Simulation summary

r2SCAN shifted to the HSE06 gap predicts that Gd₂Si₂O₇ (space group P4₁2₁2) has a threshold energy for direct absorption of 1 per micrometer of 6.89 eV, a calculated optical absorption onset relative to Eg of 0.25 eV, a threshold energy for direct absorption of 10 per micrometer of 7.06 eV, an α_direct at λ = 589 nm of 0.00 per μm and an ideal solar cell efficiency for a 0.5 μm thick absorber with direct absorption only of 0.0 %. r2SCAN+U+rVV10 gives K₂Fe₂Cl₇ (space group C2/m) a calculated energy band gap of 0.99 eV.